Simulation summary

With PET-OMat-S (machine-learned potential), we obtain for FeWSe4 (P2/c, No. 13) a lowest ω_opt(Γ) (< 0 if imaginary) of 68.19 cm^-1.